DFT results

Nb2Fe3Ga (P6_3/mmc, no. 194) was studied in r2SCAN, where its bulk modulus B equals 164 GPa.